{"formula": "monoclinic Pb₃(BO₃)₂", "sg": "No. 12", "xc": "G₀W₀@r²SCAN", "calculated G₀W₀ quasiparticle band gap [eV]": 4.41}
{"formula": "palmierite-type Ba₃Nb₂O₈", "sg": "No. 166", "xc": "G₀W₀@r²SCAN", "calculated G₀W₀ quasiparticle band gap [eV]": 6.71}
{"formula": "monoclinic K₂CdSiS₄", "sg": "No. 5", "xc": "G₀W₀@r²SCAN", "calculated G₀W₀ quasiparticle band gap [eV]": 4.50}
{"formula": "trigonal Sc₂TeO₆", "sg": "No. 150", "xc": "G₀W₀@r²SCAN", "calculated G₀W₀ quasiparticle band gap [eV]": 5.80}
{"formula": "γ-Ca₃(PO₄)₂", "case": "atoms: as cut", "xc": "G₀W₀@r²SCAN", "calculated G₀W₀ quasiparticle band gap [eV]": 9.00}
{"formula": "orthorhombic HgC₃N₂H₆Cl₂", "sg": "No. 70", "xc": "G₀W₀@r²SCAN", "calculated G₀W₀ quasiparticle band gap [eV]": 4.72}
{"formula": "orthorhombic Ta₂SbO₆F", "sg": "No. 74", "xc": "G₀W₀@r²SCAN", "calculated G₀W₀ quasiparticle band gap [eV]": 3.61}
{"formula": "cubic Y₃ScO₆", "sg": "No. 206", "xc": "G₀W₀@r²SCAN", "calculated G₀W₀ quasiparticle band gap [eV]": 5.95}